First-principles data

1. trigonal AgTaSb$_{2}$Te$_{6}$ (P$\bar{3}$): r2SCAN+rVV10 (remark: the magnetic order is undecided) largest atomic moment 0.34 μB, magnetisation 0.00 T, size of the spin polarisation at Fermi level 0.00 %, lead of parallel spins over the best other order -3 meV per magnetic atom
2. tetragonal BaGeAs$_{2}$ (I$\bar{4}$2d): r2SCAN meta-GGA density 5.24 g/cm³, energy above competing phases 42 meV/atom, cohesive energy 3.63 eV/atom
3. triclinic La$_{2}$NbAg (P$\bar{1}$): r2SCAN meta-GGA volume 28.2 Å³/atom
4. cubic LiCa$_{4}$B$_{3}$N$_{6}$(2 1 1) (Im$\bar{3}$m): r2SCAN meta-GGA (remark: may be polar) surface energy 1.47 J/m2